Simulation summary

[rev-vdW-DF2] interstitial silicon just below the aluminum-terminated (110) surface of Al3Ti, 1.4 Si atoms/nm², lowest-energy site 2.15–5 Å below the surface (remark: metastable, as a structure with a displaced host atom lies over 1 eV lower): height of the silicon atom over the uppermost atoms of the pristine surface = -3.90 Å, minimum Si–Al interatomic distance = 2.31 Å, minimum Si–Ti interatomic distance = 2.79 Å, Si Bader charge = -2.92 e